Calculated properties

[r2SCAN+rVV10] AlGeAsO4 (space group P-1), no spin: mean atomic volume = 12.2 Å3/atom
[DFT-r2SCAN] Cr5In3Si2 (space group P-1, #2): crystallographic density D_x = 6.49 g/cm3, cohesive energy E_c = 3.42 eV atom⁻¹, D(E_F) = 0.424 per eV per atom
[r2SCAN+rVV10] GeTeSe4 (space group P21/c, #14): mean atomic volume = 31.2 Å3/atom
[r2SCAN+rVV10] AuScTe3 (space group C2/m): crystallographic density D_x = 6.97 g/cm3, energy above the convex hull of competing phases = 84 meV per atom, cohesive energy E_c = 3.78 eV atom⁻¹, D(E_F) = 0.15 per eV per atom
[DFT-r2SCAN] cubic Laves phase HoIr2: shear modulus = 94 GPa, elastic modulus = 247 GPa
[DFT-r2SCAN] MgTi4Fe2 (space group I4/mmm, #139): shear modulus = 49 GPa, elastic modulus = 126 GPa
[r2SCAN+rVV10] Bi2Pd2O2Te (space group I4mm, #107): mean atomic volume = 18.6 Å3/atom
[DFT-r2SCAN] V6SiC3 (space group P21/m, #11): shear modulus = 123 GPa, elastic modulus = 316 GPa
[DFT-r2SCAN] luzonite (Cu3AsS4): crystallographic density D_x = 4.51 g/cm3, energy above the convex hull of competing phases = 22 meV per atom, cohesive energy E_c = 3.57 eV atom⁻¹; vs measured: density 4.4 g/cm³ (luzonite, specific gravity of mineral)
[DFT-r2SCAN] MgNb2Si (space group P4bm, #100): crystallographic density D_x = 5.46 g/cm3, energy above the convex hull of competing phases = 144 meV per atom, cohesive energy E_c = 5.16 eV atom⁻¹, D(E_F) = 0.54 per eV per atom
[DFT-r2SCAN] Co2NiPt (space group Cmcm, #63): shear modulus = 94 GPa, elastic modulus = 247 GPa
[DFT-r2SCAN] hexagonal Li3P (space group P63/mmc): magnetization M = 0.00 μ_B/atom
[DFT-r2SCAN] lithium hexahydridoplatinate(IV) (space group Fm-3m, #225): ΔE for H2 release = 0.40 eV per molecule, first-step weight loss due to H2 release = 0.94 %
[r2SCAN+rVV10] SrTi2H6 (space group P21/c, #14): mean atomic volume = 10.0 Å3/atom
[DFT-r2SCAN] Mg2MnNi4Sn (space group I4/mmm, #139): largest local moment = 3.89 Bohr magnetons, μ_0M_s = 0.57 T, absolute spin polarisation at the Fermi level = 40 %, energy of the lowest non-ferromagnetic order relative to the ferromagnetic state = 21.7 meV per magnetic atom
[HSE06+D3] CrP2N5 (space group P21/c, #14): largest local moment = 2.87 Bohr magnetons, μ_0M_s = 0.00 T
[r2SCAN+U] PtTiF4 (space group P-1): heat of formation = -2.92 eV atom⁻¹
[DFT-r2SCAN] Ba2TiNbO6 (space group I41/amd, #141): shear modulus = 109 GPa, elastic modulus = 273 GPa
[DFT-r2SCAN] Co4Ni3Pd (space group P4/mmm, #123): largest local moment = 2.05 Bohr magnetons, μ_0M_s = 1.32 T, absolute spin polarisation at the Fermi level = 57 %, energy of the lowest non-ferromagnetic order relative to the ferromagnetic state = 55 meV per magnetic atom
[DFT-r2SCAN] NbTc2 (space group I4/mmm, #139): −ΔE_rxn for N2 uptake = 3.69 eV per molecule, first-step N2 uptake by mass = 4.9 %
[DFT-r2SCAN] Be6ZnC2N2 (space group R-3m): heat of formation = -0.48 eV atom⁻¹
[HSE06 without dispersion (on r2SCAN+rVV10's structures)] Sn3O4 (space group C2/m), scheme: MBD-FI, parts: layers: exfoliation energy (HSE06, no vdW correction) = 3.5 meV/Å^2
[DFT-r2SCAN] Mg2MnWN4 (space group I4/mmm): magnetization M = 0.00 μ_B/atom
[r2SCAN+rVV10] Sb4B19O2N17Br5F (space group P1): heat of formation = -1.33 eV atom⁻¹